DFT results

triclinic TiGaTl2Br6 (#2); r2SCAN+U+rVV10; shortest Ti–Br bond length 2.56 Å; shortest Ga–Br bond length 2.98 Å; shortest Tl–Br bond length 3.29 Å
tetragonal RhSc2 (#140); r²SCAN; unscreened plasma frequency 3.12 eV; rms Fermi velocity ⟨v_F²⟩^(1/2) 2.71 ×10⁵ m/s; interconnect figure of merit ρλ 15.4 ×10⁻¹⁶ Ω m²; minimum plasma energy ħω_p 2.66 eV; largest principal plasma frequency 3.32 eV; ρλ product along the best axis 13.9 ×10⁻¹⁶ Ω m²
monoclinic AuPt6Fe2 (#12); r²SCAN; enthalpy of formation -0.19 eV/atom
SrZn7Al5 (Imm2); r²SCAN; enthalpy of formation -0.09 eV/atom